an intermediate in the gas-phase exchange of ligands between MoO<sub>2</sub>Br<sub>2</sub> and TiCl<sub>4</sub> to give MoO<sub>2</sub>BrCl and TiBrCl<sub>3</sub> (on the singlet surface, new bonds made with the old ones still present) was studied in ωB97X-D3(BJ), where its Mo–Br distance (bond broken in the reaction) equals 2.59 Å, its Mayer bond order of the Mo–Br bond broken in the reaction equals 0.63, its Ti–Cl distance (bond broken in the reaction) equals 2.42 Å, its Mayer bond order of the Ti–Cl bond broken in the reaction equals 0.63, its r(Mo–Cl) for the bond made in the reaction equals 2.51 Å and its Mayer bond order of the Mo–Cl bond formed in the reaction equals 0.55.
the protolytic ligand substitution of MoBr<sub>4</sub>(g) with (CH<sub>3</sub>)<sub>3</sub>CNH<sub>2</sub>(g) that produces Mo((CH<sub>3</sub>)<sub>3</sub>CNH)Br<sub>3</sub>(g) and releases HBr(g) was studied in ωB97X-D3(BJ), where its Mo–Br interatomic distance for the bond that reacts in the first reactant equals 2.36 Å, its Mo–Br Mayer bond order in the first reactant (reacting bond) equals 1.17, its Hirshfeld charge of Mo in the first reactant equals 0.49 e, its reacting H-N bond distance in reactant 2 equals 1.02 Å and its Mayer bond order (MBO) of the reactive H–N bond in the second reactant equals 0.99.